Computed values

WSi$_2$ (tungsten silicide) (space group I4/mmm), Cd diffusing by the vacancy mechanism, replacing silicon, with a silicon-site vacancy as its partner; RPBE on r²SCAN geometries (remark: the same calculation in r2SCAN missed its lab check; may not be converged with the cell's size); activation energy of diffusion at a fixed vacancy concentration 0.78 eV